DFT results

MoSSe in P-6m2, neutral Mo-on-S antisite, under +2% of biaxial strain in the (0001) plane, 24-atom cell | HSE06@PBE | total magnetic moment per cell 2 Bohr magnetons | maximum spin magnetic moment on a single atom 1.685 Bohr magnetons
HfSnO4(010) slab in #65, 3.5 Å film | DFT (PBEsol) (remark: doubtful: it includes the strain energy of another functional's geometry) | specific surface energy 2.1 J/m2
4H-SiC(10-10) slab, 8.0 Å film, hydrogen-capped | DFT (PBEsol) | distance between the slab's top and bottom atomic planes, not counting H 7.079 Å | closest contact distance among atoms other than hydrogen 1.875 Å
HfTaSi2 in #166, neutral Va_Ta center, 28-atom cell | DFT (PBE) | D(E) averaged from about 0.4 eV below to about 0.4 eV above EF 0.505 states/eV per atom
SnSSe in #11, two-dimensional crystal, 1 layer | MACE-MPA-0+D3(BJ) (machine-learned potential) | cleavage energy Ecl 0.4 J/m2
fluorite-type LuH2, neutral C_i center, 24-atom cell | r²SCAN+rVV10 | D(E) averaged from about 0.4 eV below to about 0.4 eV above EF 0.119 states/eV per atom
PtCu, slab model of the (11-20) surface, about 10 Å thick ({110} on the underlying cubic axes), with Ni for the outermost Cu | RPBE | magnetic moment per atom 0.2 Bohr magnetons per atom
Ga2Al3InP4As2 in Cm | r2SCAN meta-GGA | mean interatomic distance between aluminum and its 4 nearest neighbouring atoms 2.410 Å | mean interatomic distance between indium and its 4 nearest neighbouring atoms 2.540 Å
Ge2MoCrTe6 in #146, two-dimensional crystal, 1 layer | SevenNet-l3i5 (machine-learned potential) (remark: doubtful: it includes the strain energy of another functional's geometry) | formation energy per atom -0.1 eV per atom
La2Zn17 in #166, Hf_La center, 1 in 4 | r²SCAN+rVV10 | D(E) averaged from about 0.4 eV below to about 0.4 eV above EF 0.228 states/eV per atom
CoNiGeSi3 in #160, Mn_Ni center, 1 in 4 | DFT (PBE) | D(E) averaged from about 0.4 eV below to about 0.4 eV above EF 0.379 states/eV per atom | spin polarization around the Fermi energy -14.02 % | total magnetic moment per cell 1.208 Bohr magnetons | maximum spin magnetic moment on a single atom 0.986 Bohr magnetons
HfTiO4(010) slab in #18, 10.1 Å film | DFT (PBEsol) | conduction band minimum below the vacuum level 3.9 eV
TaWTi2N4 in #156, O_N center (site 8 of 8), 12.5% O | DFT-LDA | D(E) averaged from about 0.4 eV below to about 0.4 eV above EF 0.408 states/eV per atom
Si2GeSn in #156, neutral Si_Sn center, 36-atom cell | optB88-vdW | D(E) averaged from about 0.4 eV below to about 0.4 eV above EF 0.072 states/eV per atom
TaMoS2Se2 in #187, Te_Se center, 1 in 8 | PBE+D3(BJ) | substitution energy 0.6 eV
wurtzite LiCl(11-20) slab, 7.9 Å film | DFT (PBE) | mean nearest-neighbor separation 2.319 Å | distance between the top and bottom atomic planes of the slab 6.018 Å | closest atom–atom distance 2.292 Å
Nb2O5 in Pmmn, (010) surface, 6.4 Å film | r2SCAN meta-GGA | mean nearest-neighbor separation 1.863 Å | distance between the top and bottom atomic planes of the slab 4.599 Å | closest atom–atom distance 1.805 Å
TiSiC2 in #156, Al_Ti center, 1 in 9 | DFT (PBE) | substitution energy 1.4 eV
Y3C2I(11-20) slab in #164, 5.6 Å film | HSEsol | calculated band gap 0.3 eV
LiNiO2(100) slab in #12, 9.5 Å film | DFT-LDA | magnetic moment per atom 0.2 Bohr magnetons per atom
alpha-Ge(111) slab, 16.6 Å film, hydrogen-capped | r2SCAN meta-GGA | ionization potential (IP) 4.6 eV
theta-Al2O3 | DFT (PBE) | closest atom–atom distance 1.768 Å
WAs in #109 | DFT (PBEsol) (remark: doubtful: it includes the strain energy of another functional's geometry) | formation energy per atom 0.1 eV per atom
fcc Rh | DFT (PBEsol) | D(E) averaged from about 0.2 eV below to about 0.2 eV above EF 1.285 states/eV per atom | average Fermi velocity 6.153 10⁵ m/s